Simulation summary

Formula	Space group	Case	Functional	Result
CoIrP<sub>2</sub>Sr	#119	193Ir Mössbauer spectrum	r²SCAN	Ir quadrupole splitting 0.74 mm/s; Ir-site V<sub>zz</sub> 4.77 ×10²¹ V/m²; EFG asymmetry (Ir) 0.00
Al<sub>2</sub>Au<sub>2</sub>Ba<sub>3</sub>	#71	197Au Mössbauer spectrum	r²SCAN	Au quadrupole splitting -3.53 mm/s; Au-site V<sub>zz</sub> -32.5 ×10²¹ V/m²; EFG asymmetry (Au) 0.38
IrZn<sub>3</sub>	#139	193Ir Mössbauer spectrum	r²SCAN	Ir quadrupole splitting -2.56 mm/s; Ir-site V<sub>zz</sub> -16.6 ×10²¹ V/m²; EFG asymmetry (Ir) 0.00
YPd3Au4	I4/mmm	197Au Mössbauer spectrum	r²SCAN	Au quadrupole splitting -0.83 mm/s; Au-site V<sub>zz</sub> -7.81 ×10²¹ V/m²; EFG asymmetry (Au) 0.03
Ca2AuZn3	Fmmm	197Au Mössbauer spectrum	r²SCAN	Au quadrupole splitting 2.80 mm/s; Au-site V<sub>zz</sub> 26.4 ×10²¹ V/m²; EFG asymmetry (Au) 0.01
Nb6Ru5Ir	Cm	193Ir Mössbauer spectrum	r²SCAN	Ir quadrupole splitting -1.33 mm/s; Ir-site V<sub>zz</sub> -8.43 ×10²¹ V/m²; EFG asymmetry (Ir) 0.40
Ti6RhAu	Pm-3	197Au Mössbauer spectrum	r²SCAN	Au quadrupole splitting 0.10 mm/s; Au-site V<sub>zz</sub> 0.95 ×10²¹ V/m²; EFG asymmetry (Au) 0.42
Al<sub>3</sub>AuCu<sub>2</sub>Zr<sub>3</sub>	#189	197Au Mössbauer spectrum	r²SCAN	Au quadrupole splitting -0.98 mm/s; Au-site V<sub>zz</sub> -9.28 ×10²¹ V/m²; EFG asymmetry (Au) 0.00
Mg4Au	I4/m	197Au Mössbauer spectrum	r²SCAN	Au quadrupole splitting 0.39 mm/s; Au-site V<sub>zz</sub> 3.64 ×10²¹ V/m²; EFG asymmetry (Au) 0.00
AuFrPo	#51	197Au Mössbauer spectrum	r2SCAN+rVV10	Au quadrupole splitting -4.34 mm/s; Au-site V<sub>zz</sub> -39.9 ×10²¹ V/m²; EFG asymmetry (Au) 0.40
AuLaNiSn<sub>2</sub>	#129	197Au Mössbauer spectrum	r²SCAN	Au quadrupole splitting -1.49 mm/s; Au-site V<sub>zz</sub> -14.1 ×10²¹ V/m²; EFG asymmetry (Au) 0.00
IrLa<sub>6</sub>Pt<sub>3</sub>	#14	193Ir Mössbauer spectrum	r²SCAN	Ir quadrupole splitting 2.36 mm/s; Ir-site V<sub>zz</sub> 15.2 ×10²¹ V/m²; EFG asymmetry (Ir) 0.15
AuPd<sub>2</sub>	#71	197Au Mössbauer spectrum	r²SCAN	Au quadrupole splitting -0.13 mm/s; Au-site V<sub>zz</sub> -1.13 ×10²¹ V/m²; EFG asymmetry (Au) 0.79
AgAu<sub>2</sub>Ca<sub>4</sub>Pd	#166	197Au Mössbauer spectrum	r²SCAN	Au quadrupole splitting 0.07 mm/s
CaIrSi	#129	193Ir Mössbauer spectrum	r²SCAN	Ir quadrupole splitting 1.10 mm/s; Ir-site V<sub>zz</sub> 7.12 ×10²¹ V/m²; EFG asymmetry (Ir) 0.00
LaIrSiP	P4/nmm	193Ir Mössbauer spectrum	r²SCAN	Ir quadrupole splitting 0.10 mm/s; Ir-site V<sub>zz</sub> 0.66 ×10²¹ V/m²; EFG asymmetry (Ir) 0.00
Ti2TaAu	P4/mmm	197Au Mössbauer spectrum	r²SCAN	Au quadrupole splitting -3.11 mm/s; Au-site V<sub>zz</sub> -29.3 ×10²¹ V/m²; EFG asymmetry (Au) 0.00
IrSSn	#14	193Ir Mössbauer spectrum	r²SCAN	Ir quadrupole splitting 2.79 mm/s; Ir-site V<sub>zz</sub> 17.7 ×10²¹ V/m²; EFG asymmetry (Ir) 0.35
AuPd<sub>9</sub>Ti<sub>2</sub>	#123	197Au Mössbauer spectrum	r²SCAN	Au quadrupole splitting 0.59 mm/s; Au-site V<sub>zz</sub> 5.59 ×10²¹ V/m²; EFG asymmetry (Au) 0.00
La5Ir2Pt2	Cmce	193Ir Mössbauer spectrum	r²SCAN	Ir quadrupole splitting -3.08 mm/s; Ir-site V<sub>zz</sub> -19.8 ×10²¹ V/m²; EFG asymmetry (Ir) 0.20
AgF<sub>6</sub>IrZn	#163	193Ir Mössbauer spectrum	r²SCAN	Ir quadrupole splitting -0.65 mm/s; Ir-site V<sub>zz</sub> -4.20 ×10²¹ V/m²; EFG asymmetry (Ir) 0.00
AuIn<sub>2</sub>S	#166	197Au Mössbauer spectrum	r²SCAN	Au quadrupole splitting -1.82 mm/s; Au-site V<sub>zz</sub> -17.2 ×10²¹ V/m²; EFG asymmetry (Au) 0.00
AuFrSn<sub>2</sub>	#63	197Au Mössbauer spectrum	r²SCAN	Au quadrupole splitting 2.48 mm/s; Au-site V<sub>zz</sub> 23.1 ×10²¹ V/m²; EFG asymmetry (Au) 0.25
CoIrRuV	#47	193Ir Mössbauer spectrum	r²SCAN	Ir quadrupole splitting 1.48 mm/s; Ir-site V<sub>zz</sub> 9.24 ×10²¹ V/m²; EFG asymmetry (Ir) 0.50
HfIrNiRh	#47	193Ir Mössbauer spectrum	r²SCAN	Ir quadrupole splitting 1.80 mm/s; Ir-site V<sub>zz</sub> 10.2 ×10²¹ V/m²; EFG asymmetry (Ir) 0.96
As<sub>2</sub>AuCuRb<sub>4</sub>	#12	197Au Mössbauer spectrum	r2SCAN+rVV10	Au quadrupole splitting -5.62 mm/s; Au-site V<sub>zz</sub> -53.0 ×10²¹ V/m²; EFG asymmetry (Au) 0.04
AuSc<sub>2</sub>Sn	#139	197Au Mössbauer spectrum	r²SCAN	Au quadrupole splitting -1.99 mm/s; Au-site V<sub>zz</sub> -18.8 ×10²¹ V/m²; EFG asymmetry (Au) 0.00
Au<sub>2</sub>BaSi<sub>2</sub>	#139	197Au Mössbauer spectrum	r²SCAN	Au quadrupole splitting -0.31 mm/s; Au-site V<sub>zz</sub> -2.94 ×10²¹ V/m²; EFG asymmetry (Au) 0.00
GaIrTi<sub>2</sub>	#65	193Ir Mössbauer spectrum	r²SCAN	Ir quadrupole splitting 1.50 mm/s; Ir-site V<sub>zz</sub> 8.59 ×10²¹ V/m²; EFG asymmetry (Ir) 0.93
cubic Laves phase Ir<sub>2</sub>Sc	-	193Ir Mössbauer spectrum	r²SCAN	Ir quadrupole splitting -3.48 mm/s; Ir-site V<sub>zz</sub> -22.6 ×10²¹ V/m²; EFG asymmetry (Ir) 0.00
Ce<sub>2</sub>In<sub>8</sub>Ir	#123	193Ir Mössbauer spectrum	r²SCAN	Ir quadrupole splitting -0.21 mm/s; Ir-site V<sub>zz</sub> -1.39 ×10²¹ V/m²; EFG asymmetry (Ir) 0.00
Ca3Pd9AuB2	P-3m1	197Au Mössbauer spectrum	r²SCAN	Au quadrupole splitting -3.18 mm/s; Au-site V<sub>zz</sub> -30.0 ×10²¹ V/m²; EFG asymmetry (Au) 0.00